{"compound": "Ca3YZn4", "space_group": "Amm2, No. 38", "system": "(001)-oriented surface", "method": "r²SCAN", "specific surface energy [J/m^2]": 0.60}